Within DFT (PBEsol), Co1 In2 Li3 O6 (C2/m) is found to have a Hill-averaged shear modulus G$_{H}$ of 55.68 GPa, a Young's modulus E in the Hill approximation of 143.5 GPa, a largest normal-mode wavenumber at the simulation cell's Brillouin-zone center of 535.8 1/cm, a mixing enthalpy with respect to R$\bar{3}$m LiCoO$_{2}$ and R$\bar{3}$m LiInO$_{2}$ of 38.62 meV per atom, a ν$_{VRH}$ of 0.288 and a polycrystalline longitudinal sound velocity of 5.771 km s⁻¹.